Computed values

Crystal, Symmetry, System, Theory, Remark, E_surf [J/m2]
Ir₂S₃(010) slab, Pbcn, 9.0 Å thin film, PET-OMAD-S (machine-learned potential), -, 1.44
PtCu₂Al₂(112̄0) slab, P3m1, 6.1 Å thin film, HSE, doubtful: it includes the strain energy of another functional's geometry, 1.37
YRhSb(110) slab, F4̄3m, 4.6 Å thin film, GGA-PBEsol, -, 1.14
ZrCu2Sn, P63/mmc, "(10-10) surface, 3.7 Å film", r2SCAN+SOC, doubtful: it includes the strain energy of another functional's geometry, 1.80
CoPt(101) slab, I4₁/amd, 10.0 Å thin film, EAM (force field), -, 3.04
NbPtGe, P21/m, "(010) surface, 3.9 Å film", HSE03, doubtful: it includes the strain energy of another functional's geometry, 1.78
TiIrGe(001) slab, Pnma, 7.3 Å thin film, r²SCAN, -, 2.17
BaGa₂Al₄(100) slab, Cmmm, 9.0 Å thin film, vdW-DF2, doubtful: it includes the strain energy of another functional's geometry, 0.58
Ta₅Mo₃(110) slab, P4/mmm, 6.8 Å thin film, r²SCAN, -, 2.83
KCuS(001) slab, Pnma, 9.3 Å thin film, GGA-PBEsol, -, 0.38
Ca₂YZn₃(110) slab, P4/mmm, 10.1 Å thin film, DFT-LDA, doubtful: it includes the strain energy of another functional's geometry, 0.93
LiNi₂Si(110) slab, Fm3̄m, 5.8 Å thin film, mBEEF, doubtful: it includes the strain energy of another functional's geometry, 1.50
CoNi₂Zn(110) slab, P4/mmm, 3.6 Å thin film, optPBE-vdW, doubtful: it includes the strain energy of another functional's geometry, 1.89
TaPd₂Cu(100) slab, I4/mmm, 5.8 Å thin film, EAM (force field), -, 1.66
Sc₂FeCo₃(101̄0) slab, P6₃/mmc, 4.2 Å thin film, HSE, doubtful: it includes the strain energy of another functional's geometry, 1.61
Ir₂Co₂NiAl₅(110) slab, P2/m, 5.3 Å thin film, HSE, doubtful: it includes the strain energy of another functional's geometry, 2.83
Ta₂Mo(110) slab, I4/mmm, 11.3 Å thin film, HSE, doubtful: it includes the strain energy of another functional's geometry, 2.76
IrIn(010) slab, C2/m, 6.7 Å thin film, PET-MAD-S 1.6 (machine-learned potential), -, 1.31
CuPSe, Pnma, "(001) surface, 8.0 Å film", GGA-PBEsol, -, 1.13
Pt3NiAl5, P3m1, "(11-20) surface, 6.2 Å film", PET-OMat-S (machine-learned potential), -, 1.24
Ba₂CuO₄(001) slab, I4/mmm, 12.8 Å thin film, WC, -, 0.41
SnPtO₄(100) slab, Cmmm, 6.5 Å thin film, DFT-LDA, doubtful: it includes the strain energy of another functional's geometry, 1.59
W3Mo2Ni, Amm2, "(010) surface, 8.1 Å film", HSE, doubtful: it includes the strain energy of another functional's geometry, 3.45
Ta₂WMoC₄(112̄0) slab, P3m1, 7.4 Å thin film, MACE-MPA-0 (machine-learned potential), -, 2.78
VMo₂C₂(112̄0) slab, R3̄m, 8.9 Å thin film, r²SCAN, -, 3.01
Au₅Zn₄Al(110) slab, P4/mmm, 6.7 Å thin film, r²SCAN, -, 0.80
Mg2STe, R3m, "(11-20) surface, 10.6 Å film", r2SCAN+D4+SOC, doubtful: it includes the strain energy of another functional's geometry, 0.44
PrCo₂B₂(101) slab, I4/mmm, 6.6 Å thin film, PET-OMat-S (machine-learned potential), -, 2.05
Au₂In₂SnBi(112̄0) slab, R3m, 6.9 Å thin film, GGA-PBEsol, -, 0.61
Hg₂ZnTe₃(112̄0) slab, P3m1, 4.5 Å thin film, HSE12s, doubtful: it includes the strain energy of another functional's geometry, 0.13
Mg2Zn2Se3Te, Cm, "(010) surface, 4.2 Å film", HISS, doubtful: it includes the strain energy of another functional's geometry, 0.34
Mg₃S₂Se(010) slab, Cc, 6.1 Å thin film, LAK, doubtful: it includes the strain energy of another functional's geometry, 0.67